amorphous 57.1TiO2·24.3La2O3·18.6Al2O3 by r2SCAN+rVV10 (remark: a learned potential made the glass) => high-frequency relative permittivity (ε∞) 4.17, ε(0) 19.9
a-Ge40Si23S37 by r2SCAN+rVV10 (remark: a learned potential made the glass; this method failed its lab check; its conductivities tend to be low) => κAF(300 K) 0.281 W/m-K, thermal diffusivity α at 300 K 0.185 mm²/s
a-Si0.91Mg0.09O0.588N0.882 by r2SCAN+rVV10 (remark: a learned potential made the glass) => average Born effective charge of Mg 2.12 e, average Born effective charge of N -2.25 e, average Born effective charge of O -1.92 e, average Born effective charge of Si 3.21 e
a-Ge33As12Se55 by r2SCAN+rVV10 (remark: a learned potential made the glass) => volumetric mass density 4.44 g/cm3
amorphous 32.5Al2O3·30.1Y2O3·37.4SiO2 by DFT-HSE06 (remark: a learned potential made the glass) => theoretical bandgap energy with band tails included 5.593 eV
a-Si0.7Al0.22Zr0.08O0.868N0.682 by r2SCAN+rVV10 (remark: a learned potential made the glass) => volumetric mass density 3.11 g/cm3
amorphous Zn46Ge29Sn25 oxide by r2SCAN+rVV10 (remark: a learned potential made the glass; this method failed its lab check; its conductivities tend to be low) => harmonic (Allen-Feldman) thermal conductivity at 100 K 0.436 W/m-K, harmonic (Allen-Feldman) thermal conductivity at 150 K 0.567 W/m-K, harmonic (Allen-Feldman) thermal conductivity at 200 K 0.652 W/m-K, harmonic (Allen-Feldman) thermal conductivity at 250 K 0.710 W/m-K, harmonic (Allen-Feldman) thermal conductivity at 400 K 0.801 W/m-K, harmonic (Allen-Feldman) thermal conductivity at 500 K 0.829 W/m-K
amorphous 56HfO2·44TiO2 by r2SCAN+rVV10 (remark: a learned potential made the glass) => harmonic cV at 100 K 0.143 J/g·K, harmonic cV at 150 K 0.220 J/g·K, harmonic cV at 200 K 0.282 J/g·K, harmonic cV at 250 K 0.328 J/g·K, harmonic cV at 300 K 0.363 J/g·K, harmonic cV at 400 K 0.407 J/g·K
a-B38C31N20H11 (3.148 g/cc) by r2SCAN+rVV10 (remark: a learned potential made the glass; the glass is under strong stress) => harmonic cV at 500 K 1.36 J/g·K, harmonic cV at 600 K 1.56 J/g·K
amorphous 54.8ZnO·19Ga2O3·26.2SnO2 by r2SCAN+rVV10 (remark: a learned potential made the glass) => high-frequency relative permittivity (ε∞) 4.00, ε(0) 13.3
a-As9Sb19Se72 by r2SCAN+rVV10 (remark: a learned potential made the glass) => harmonic cV at 100 K 0.214 J/g·K, harmonic cV at 150 K 0.248 J/g·K, harmonic cV at 200 K 0.263 J/g·K, harmonic cV at 250 K 0.271 J/g·K, harmonic cV at 300 K 0.276 J/g·K, harmonic cV at 400 K 0.281 J/g·K
amorphous 60ZrO2·40TiO2 by r2SCAN+rVV10 (remark: a learned potential made the glass) => high-frequency relative permittivity (ε∞) 4.96, ε(0) 24.7
a-Al0.56Si0.44O0.688N0.688 by r2SCAN+rVV10 (remark: a learned potential made the glass) => volumetric mass density 3.03 g/cm3
a-Al0.86La0.08Y0.06O0.913N0.391 by r2SCAN+rVV10 (remark: a learned potential made the glass) => harmonic cV at 500 K 0.809 J/g·K, harmonic cV at 600 K 0.849 J/g·K
a-Si0.62Al0.38O0.724N0.724 by r2SCAN+rVV10 (remark: a learned potential made the glass) => minimum thermal conductivity at 300 K (Cahill-Pohl model) 1.5 W/m-K, Cahill–Pohl κ_min in the high-temperature limit 2.0 W/m-K, longitudinal acoustic (LA) sound velocity vLA 8.65 km s⁻¹, shear sound velocity 4.95 km s⁻¹
amorphous Al85Si10Ta5 oxide by DFT-r2SCAN (remark: a learned potential made the glass) => εs 9.179